Task: estimate the PBEsol + Boltzmann transport with a constant mean free path result for La2Rh2Cd (P4/mbm, tetragonal) (at the r2SCAN equilibrium geometry) (remark: not checked against measurements).
Answer: transverse ordinary magnetoresistance Δρ/ρ0 (three-axis mean, B × mean free path = 100 T·nm) 2.5 %, transverse ordinary magnetoresistance Δρ/ρ0 (three-axis mean, B × mean free path = 1000 T·nm) 50 %, ordinary (orbital) longitudinal magnetoresistance averaged over three axes at a field–mean-free-path product of 100 T nm 0.98 % and ordinary (orbital) longitudinal magnetoresistance averaged over three axes at a field–mean-free-path product of 1000 T nm 19 %

Q: What does ωB97M-V//ωB97X-D3(BJ) give for gaseous AlMe(OMe) (name: methoxo(methyl)aluminium)?
A: The change in cation energy upon geometry optimization from the neutral structure is -0.95 eV and the energy change of the anion on relaxation from the neutral geometry is -0.29 eV.

Task: estimate the transition-state theory with Eckart tunneling on r2SCAN-D4//ωB97X-D3(BJ) result for the gas-phase silylation Ti(N(CH3)2)3Cp + SiH4 → Ti(N(CH3)2)2(SiH3)Cp + HN(CH3)2 (remark: not checked against measurements).
Answer: log10 rate constant (cm3 molecule-1 s-1, 100 °C, high-P limit) -30.3, log10 rate constant (cm3 molecule-1 s-1, 200 °C, high-P limit) -26.7, log10 rate constant (cm3 molecule-1 s-1, 300 °C, high-P limit) -24.4 and log10 rate constant (cm3 molecule-1 s-1, 400 °C, high-P limit) -22.7

Q: What does r2SCAN+rVV10 give for wz-ZnO with a cation-site Mg concentration of 25% (relaxed lattice parameters and positions (zero stress), one Zn36Mg12O48 SQS, no configurational averaging) (remark: this method missed its lab check)?
A: The in-plane optical dielectric constant (perpendicular to c) is 3.80 and the εzz^∞ (z ∥ c) is 3.88.

Task: estimate the r2SCAN+rVV10 result for the band of the bend of OH bonded to two Hf (the highest in wavenumber of 3 such; one mode per cell) at the reacting site after the step O-H* + MoO2Cl2 → O-MoO2Cl* + HCl on hydroxyl-terminated monoclinic HfO2(-111) with 2.3 terminal and 2.3 bridged OH per nm² (simulation cell of 1.3 nm²) (remark: such values missed their lab check in r2SCAN+rVV10; the product may have lower forms).
Answer: ν̃_harm 1027 cm^-1 and ω_harm (D in place of H) 746 cm^-1

Task: estimate the r²SCAN result for H substituting for O in a TiN(001)/monoclinic ZrO2(010)/TiN(001) stack carrying 5.5 extra O atoms per nm² (d = 2.0 Å from the electrode's outermost plane, interface 1, 1 Ti + 2 Zr coordination, 9.2×10¹³ cm^-2) (remark: one site in one model; the defect moves or rebonds away from this site; includes another atom's leaving its site).
Answer: Bader electrons gained by the electrode from the defect 1.53, distance from the H atom to its nearest bonded neighbour, O 1.02 angstrom and Q_Bader(H) 0.63 e

Q: What does r2SCAN on r2SCAN+rVV10 geometries give for an N atom (in a molecule with no bond to the surface; bonded to H and 2 C) of intact adsorbed pyrrole on amorphous SiO2 with 4.1 OH per nm² (coverage 0.69 per nm²) (remark: one small patch, and a learned potential made the glass; the surface is metastable, as it has a lower form)?
A: The Bader charge on N in the ground state is -1.37 e, the Bader charge on N in the core-hole state, including the charge of the hole is -1.26 e and the change in adsorbate Bader electron population from the ground state to the core-hole state (overestimates electron transfer) is 0.07.

Task: estimate the harmonic transition-state theory on r2SCAN+rVV10//rev-vdW-DF2 result for CH3NCH* → CH3N* + CH* on the Si-terminated TiSi(210) surface (b < c < a) (remark: the same calculation in rev-vdW-DF2 missed its lab check on barriers).
Answer: log10(k1/s⁻¹), forward step, T = 200 °C 5.2, log10(k1/s⁻¹), forward step, T = 300 °C 6.6, log10(k1/s⁻¹), forward step, T = 400 °C 7.7 and log₁₀(k_−1/s⁻¹), reverse step, per site with θ = 1 for each reacting adsorbate, T = 300 °C -2.8